First-principles data

Al3Sc2In2N7 (I4/mmm) | PET-OMat-S (machine-learned potential) | formation energy per atom -0.9 eV/atom
ZrTiV3Pt (R3m) | rMS-RPBEl (remark: doubtful: it includes the strain energy of another functional's geometry) | formation energy per atom -0.4 eV/atom
SnCd6S3Se4 (R3m) | PET-OMAD-S (machine-learned potential) | formation energy per atom -0.5 eV/atom
Ca2TaPt4Si3 (P-4m2) | optB88-vdW | formation energy per atom -0.9 eV/atom
ZrTi3S8 (R-3m) | r2SCAN+D3(BJ) | formation energy per atom -1.6 eV/atom
TaGe2 (P6222) | MS1 | formation energy per atom -0.3 eV/atom
Zr2GaC (P63/mmc) | r2SCAN | formation energy per atom -0.9 eV/atom
Ca3SiO (Imma) | LAK (remark: doubtful: it includes the strain energy of another functional's geometry) | formation energy per atom -1.6 eV/atom
LaScAl2O6 (P4/mmm) | r2SCAN | formation energy per atom -3.4 eV/atom
Ca2AgCuS2F2 (P-4m2) | HSE06 | formation energy per atom -2.1 eV/atom
LaNiPtSn2 (P4/nmm) | vdW-DF (remark: doubtful: it includes the strain energy of another functional's geometry) | formation energy per atom -0.6 eV/atom
IrCu4 (Immm) | PBEsol | formation energy per atom 0.1 eV/atom
HfTi7S8 (P-6m2) | SCAN (remark: doubtful: it includes the strain energy of another functional's geometry) | formation energy per atom -1.7 eV/atom
CdZn7S8 (P3m1) | r2SCAN-L (remark: doubtful: it includes the strain energy of another functional's geometry) | formation energy per atom -0.9 eV/atom
alpha-WO3 (P4/nmm) | PBEsol | formation energy per atom -2.2 eV/atom [experiment: WO3 (monoclinic, P21/c): formation enthalpy -842.7 kJ/mol, or -2.184 eV/atom (298 K)]
BaPt3B (P4mm) | AM05 | formation energy per atom -0.4 eV/atom
BaAu3Ge (I4mm) | r2SCAN | formation energy per atom -0.6 eV/atom
Li8Zn (I4/mmm) | SCAN (remark: doubtful: it includes the strain energy of another functional's geometry) | formation energy per atom 0.0 eV/atom
ZnHgSSe (P2/m) | HSE06 (remark: doubtful: it includes the strain energy of another functional's geometry) | formation energy per atom -0.2 eV/atom
ZrPd2CoSi4 (Pm) | HSE06 (remark: doubtful: it includes the strain energy of another functional's geometry) | formation energy per atom -0.5 eV/atom
WNi7 (I4/mmm) | MACE-MPA-0 (machine-learned potential) | formation energy per atom 0.0 eV/atom
Cd4S3Te (C2/m) | r2SCAN | formation energy per atom -0.6 eV/atom
Ta8W (I4/mmm) | PET-MAD-S 1.6 (machine-learned potential) | formation energy per atom 0.0 eV/atom
C2H9N4O4P (Cc) | MACE-MPA-0+D3(BJ) (machine-learned potential) | formation energy per atom -0.9 eV/atom